crystal; space group; method; remark; magnetic moment [Bohr magnetons per atom]
rhombohedral Ca2 Rh3 Si1; R3̄m; r2SCAN; -; 0.00
tetragonal F6 Na1 Nb1 Rb2; I4/mmm; r2SCAN; the magnetic order is undecided; 0.20